Computed values

the reaction Rh(acac)(CO)2(g) + 1/2 SiH4(g) → Rh(s) + 1/2 SiH3OC(CH3)(CHC(CH3)(O))(g) + 2 CHCOH(g) + 1/2 CO2(g), acac: acetylacetonate
functional: r²SCAN+rVV10//rev-vdW-DF2
remark: this method missed its lab check, putting depositions too far uphill
electronic reaction energy: 5.08 eV
reaction free energy with each gas at 1 bar (200 °C): 3.75 eV
reaction free energy with each gas at 1 bar (300 °C): 3.50 eV
reaction free energy with each gas at 1 bar (400 °C): 3.24 eV